Simulation summary

We ran PET-OMat-S (machine-learned potential) on TiSn3S4Te4 in R3m (-2.4% biaxial strain in the (0001) plane, other dimensions held) and found that its ΔE vs. the undeformed cell is 7.003 meV/atom and its direction-averaged in-plane stress σip (positive for tension) is -1.748 GPa.